Simulation summary

formula; space group; theory; result
LiAgZnIn intermetallic; F4̄3m, #216; DFT-PBEsol; "C44 50.12 GPa; ν_VRH 0.378"
ordered Ta₀.₄Nb₀.₆N; P6̄m2, #187; PET-OMat-S (machine-learned potential); "C44 193.2 GPa; ν_VRH 0.231; polycrystalline longitudinal sound velocity 7.585 km/s; transverse acoustic velocity v_T in polycrystalline form 4.489 km/s; Debye temperature Θ_D from the average sound velocity 664.8 K"
B₄AlP₃As₂; R3m, #160; PET-MAD-S 1.6 (machine-learned potential); "C44 86.42 GPa; ν_VRH 0.176; Vickers hardness (empirical model) 15.18 GPa; polycrystalline longitudinal sound velocity 8.303 km/s; transverse acoustic velocity v_T in polycrystalline form 5.204 km/s; Debye temperature Θ_D from the average sound velocity 708.0 K"
Co2ZnGe2; P-3m1; PET-OMat-S (machine-learned potential); "C44 46.49 GPa; ν_VRH 0.311; polycrystalline longitudinal sound velocity 5.175 km/s; transverse acoustic velocity v_T in polycrystalline form 2.709 km/s; Debye temperature Θ_D from the average sound velocity 376.6 K"
BaMg2AgZn; I4mm; SevenNet-l3i5 (machine-learned potential); "C44 17.06 GPa; ν_VRH 0.331"
Ti₂CuAl₈ intermetallic; P4/mmm, #123; SevenNet-0 (machine-learned potential); "C44 18.02 GPa; ν_VRH 0.400; polycrystalline longitudinal sound velocity 5.730 km/s; transverse acoustic velocity v_T in polycrystalline form 2.343 km/s; Debye temperature Θ_D from the average sound velocity 315.6 K"
CaInAlCl₆ (calcium indium aluminum chloride); P312, #149; DFT (LDA); "C44 11.29 GPa; max. Γ phonon freq. (computed cell) 350.6 cm-1; ν_VRH 0.363; polycrystalline longitudinal sound velocity 3.446 km/s; transverse acoustic velocity v_T in polycrystalline form 1.597 km/s; Debye temperature Θ_D from the average sound velocity 179.4 K"
Sb₄Se₃; R3̄m, #166; optPBE-vdW; "C44 21.74 GPa; ν_VRH 0.253"
BaAlAu₂Zn intermetallic; I4̄m2, #119; MACE-MPA-0 (machine-learned potential); "C44 29.02 GPa; ν_VRH 0.331; polycrystalline longitudinal sound velocity 2.913 km/s; transverse acoustic velocity v_T in polycrystalline form 1.463 km/s; Debye temperature Θ_D from the average sound velocity 170.1 K"
Pt₄Rh₆LiAu intermetallic; I4/mmm, #139; MACE-MPA-0 (machine-learned potential); "C44 104.5 GPa; ν_VRH 0.305; polycrystalline longitudinal sound velocity 4.496 km/s; transverse acoustic velocity v_T in polycrystalline form 2.382 km/s; Debye temperature Θ_D from the average sound velocity 322.1 K"
K₂GeH₆; Fm3̄m, #225; DFT (LDA); "C44 15.43 GPa; ν_VRH 0.267; polycrystalline longitudinal sound velocity 4.222 km/s; transverse acoustic velocity v_T in polycrystalline form 2.380 km/s; Debye temperature Θ_D from the average sound velocity 343.7 K"
MgNbPt2; P4/mmm; DFT-HSE06; "C44 120.4 GPa; ν_VRH 0.262; polycrystalline longitudinal sound velocity 4.800 km/s; transverse acoustic velocity v_T in polycrystalline form 2.728 km/s; Debye temperature Θ_D from the average sound velocity 360.3 K"